BaRuO3 (space group P63/mmc) (no spin) was studied in r2SCAN, where its mass density equals 6.61 g/cc, its atomization energy per atom equals 5.36 eV per atom and its electronic DOS g(E_F) equals 0.756 per eV per atom.

Zr21Si6C6N22 (space group R-3m, #166) was studied in r2SCAN, where its compression modulus equals 250 GPa.

Within HSEsol, Na2PbO2 (space group Cmcm) is found to have a calculated band gap E_g of 2.29 eV.

Within the study of adsorption in BEEF-vdW (on RPBE's structures), the (0001) surface of Ti5C4O2 (space group R-3m) (slab: large) is found to have a BEEF-vdW ensemble spread of the H* binding energy of 0.17 eV.